First-principles data

Calculations on cubic perovskite CsCdF3 (Pm-3m, #221) with PBE yield an electron effective mass of 0.39 m_e.

In the lab, unstrained WO3 (P21/c) shows an electron mass of 0.9 m_e (298 K, approximate value). Calculations on monoclinic WO3 (P21/c) (+1% uniaxial strain along [100]) with PBE yield an electron effective mass of 0.36 m_e.

Calculations on half-Heusler LiZnP ((001) in-plane biaxial strain of -2%) with PBE yield an electron effective mass of 0.32 m_e.

Calculations on TaNbS5 (P2/m, #10) with PBEsol yield an electron effective mass of 0.41 m_e.

Calculations on an isolated sheet of W2MoTe2SSe3 (in-plane strain: +1.5%, biaxial) with PW91 yield an electron effective mass of 0.40 m_e.

With LDA, we obtain for Sn5MgO6 (P4mm) (+1.6% biaxial strain in the (001) plane) an electron effective mass of 0.32 m_e.

With r2SCAN, we obtain for LuTaO4 (I41md) an electron effective mass of 2.58 m_e.

With PBE, we obtain for K2PbSnI6 (P4/mmm, #123) an electron effective mass of 0.14 m_e.

Calculations on GaBN2 (P3m1, #156) with LDA yield an electron effective mass of 0.40 m_e.

Calculations on YSeH (P-6m2, #187) (+1.5% (0001) biaxial strain, out-of-plane dimension fixed) with mBJ+SOC yield an electron effective mass of 0.32 m_e.

Calculations on BaLa2HfO6 (R32, #155) with PBEsol yield an electron effective mass of 0.51 m_e.

With PBEsol, we obtain for SiCO4 (C2, #5) (at a pressure of 2.5 GPa) (remark: doubtful) an electron effective mass of 3.71 m_e.